Calculated properties

[LAK on r2SCAN geometries] amorphous-phase InGaZnO4, In atom (bonded to 5 O; 3.77 Å from the defect) at an O vacancy (charge 0; the missing O was bonded to 1 In, 1 Ga and 1 Zn; nearest metals Ga at 1.8 Å, In at 2.1 Å, Zn at 2.4 Å, Ga at 2.8 Å and Ga at 3.2 Å) (remark: such values missed their lab check, which had only other elements; a learned potential made the glass; it may ionize in a larger cell): indium-115 quadrupolar coupling C_Q = 115 MHz